Computed values

Compound, System, Functional, Remark, C_Q (e²qQ/h) of ⁷¹Ga [MHz]
amorphous InGaZnO4 (a-InGaZnO4), "Ga atom (bonded to 4 O; 3.93 Å from the defect) at an O vacancy (charge 0; the missing O was bonded to 1 In, 1 Ga and 2 Zn; nearest metals Ga at 1.5 Å, Zn at 1.7 Å, In at 2.3 Å, Zn at 2.6 Å and Zn at 3.3 Å)", HSE06 on r2SCAN geometries, "such values missed their lab check; a learned potential made the glass; the sign means little, as η is near 1", -12.6